Simulation summary

Crystal & Space group & System & Functional & Remark & Result \\
\hline
Al5PtTaTi & P4/mmm & - & r2SCAN meta-GGA & - & near-Fermi-level density of states (DOS, window half-width ≈ 0.2 eV) 0.674 states/eV per atom \\
Ge2Rh2Ti & I4/mmm & +1% (001) biaxial strain & r2SCAN meta-GGA & - & near-Fermi-level density of states (DOS, window half-width ≈ 0.2 eV) 0.568 states/eV per atom; strain energy per atom 2.582 meV/atom; mean in-plane normal stress in the tension-positive convention 2.526 GPa \\
NbRh2Zn & I4/mmm & - & revTPSS & - & near-Fermi-level density of states (DOS, window half-width ≈ 0.2 eV) 0.385 states/eV per atom; Fermi-surface average of v_F 5.696 10⁵ m/s \\
Ge3MoSiW & Cm & +1% [100] uniaxial strain & BEEF-vdW & - & near-Fermi-level density of states (DOS, window half-width ≈ 0.2 eV) 0.205 states/eV per atom \\
C2In2TaV3 & P3m1 & - & PBEsol+SOC & - & near-Fermi-level density of states (DOS, window half-width ≈ 0.2 eV) 0.661 states/eV per atom \\
B2BaCu3 & P6/mmm & - & r2SCAN meta-GGA & - & near-Fermi-level density of states (DOS, window half-width ≈ 0.2 eV) 0.375 states/eV per atom; polarization-averaged intraband plasma energy 4.635 eV; in-plane Drude plasma frequency 4.574 eV; intraband plasma frequency ω_p (E ∥ c) 4.754 eV; ⟨ρλ⟩ (orientational average) 13.50 10⁻¹⁶ Ω m²; basal-plane ρλ 14.17 10⁻¹⁶ Ω m² \\
Ag7Ir & Fm-3m & - & r2SCAN meta-GGA & - & near-Fermi-level density of states (DOS, window half-width ≈ 0.2 eV) 0.360 states/eV per atom \\
Fe2Pd & Fd-3m & - & optB86b-vdW & - & near-Fermi-level density of states (DOS, window half-width ≈ 0.2 eV) 0.768 states/eV per atom; spin polarization near E_F -12.66 %; maximum site-projected spin moment 2.264 μ_B \\
TiPtS2Se2 & P-3m1 & at 6 GPa & SG4 & - & near-Fermi-level density of states (DOS, window half-width ≈ 0.2 eV) 0.251 states/eV per atom \\
Ti3MoSi2 & Fmm2 & +2% uniaxial strain along [010], other dimensions held & r²SCAN+SOC & - & near-Fermi-level density of states (DOS, window half-width ≈ 0.2 eV) 0.756 states/eV per atom; strain energy per atom 6.199 meV/atom; axial stress under uniaxial loading (tensile positive) 6.403 GPa \\
ε1-Cu3Ge & Pmmn & +1.5% biaxial strain in the (001) plane, other dimensions held & MS0 & - & near-Fermi-level density of states (DOS, window half-width ≈ 0.2 eV) 0.269 states/eV per atom \\
InNi4Zr & F-43m & - & DFT (PBEsol) & - & near-Fermi-level density of states (DOS, window half-width ≈ 0.2 eV) 0.862 states/eV per atom; polarization-averaged intraband plasma energy 3.015 eV; ⟨ρλ⟩ (orientational average) 12.19 10⁻¹⁶ Ω m² \\
DyN3Zr2 & P-3m1 & - & HSE06 hybrid DFT & - & near-Fermi-level density of states (DOS, window half-width ≈ 0.2 eV) 0.430 states/eV per atom; spin polarization near E_F -51.29 %; maximum site-projected spin moment 4.756 μ_B \\
As2In3N & P3m1 & -1.5% [0001] uniaxial strain & HSE06 hybrid DFT & - & near-Fermi-level density of states (DOS, window half-width ≈ 0.2 eV) 0.080 states/eV per atom \\
TaSe2 (tantalum diselenide) & R-3m & - & HSE06+D3(BJ) & - & near-Fermi-level density of states (DOS, window half-width ≈ 0.2 eV) 0.410 states/eV per atom; Fermi-surface average of v_F 6.561 10⁵ m/s \\
GaLa2Si3 & Pmm2 & - & HISS+SOC & doubtful: differences from other cells or methods may come from unequal k-meshes, smearings or other settings & near-Fermi-level density of states (DOS, window half-width ≈ 0.2 eV) 0.382 states/eV per atom \\